DFT results

Calculations on intermetallic Pd4Co3Sn2 [C2/m, #12] with HISS yield a density of states within about 0.2 eV of the Fermi energy of 0.240 states/eV per atom, an electron spin polarization in an energy window around E_F of -9.22 % and a largest on-site spin moment of 2.496 μ_B.